DFT results

crystal; symmetry; functional; magnetic moment per atom [μ_B/atom]
MnCu₂Tl₂Te₄; #12; r2SCAN+rVV10; 0.42